CuInTe2 (space group I-42d), Zr substituting for In, 1 in 10 by DFT (LDA) (remark: doubtful: it includes the strain energy of another functional's geometry) => ΔE_sub 0.16 eV
Hf3Ge2 (space group P4/mbm, no. 127), Co_Hf center (4-fold site), 1-in-18 replacement by hybrid DFT (HSE06) => ΔE_sub 0.99 eV
ScTe (space group P63/mmc), N substituting for Te (site 2 of 2), 1 in 16 by r²SCAN+SOC (remark: doubtful: it includes the strain energy of another functional's geometry) => ΔE_sub 1.01 eV
Al4Ni3Rh (space group P4/mmm, no. 123), Pt_Rh center, 1-in-4 replacement by MACE-MPA-0 (machine-learned potential) => ΔE_sub 0.22 eV
Ni3Si (space group Pm-3m), Cd substituting for Si, 1 in 8 by PET-OMAD-S (machine-learned potential) => ΔE_sub 2.59 eV
ordered Zr0.5Ti0.5Zn2 (space group F-43m, no. 216), Ni_Zn center, 1-in-16 replacement by DFT (r2SCAN) => ΔE_sub 0.01 eV
HP2-SiS2, Ru_Si center (site 1 of 3), 1-in-12 replacement by optB88-vdW (remark: doubtful: it includes the strain energy of another functional's geometry) => ΔE_sub 2.46 eV
SrCa2WN4 (space group Pmn21), K substituting for Sr, 1 in 4 by MACE-MPA-0 (machine-learned potential) (remark: doubtful: it relaxed to a cell whose proportions differ from the given one's by over 8%) => ΔE_sub 1.88 eV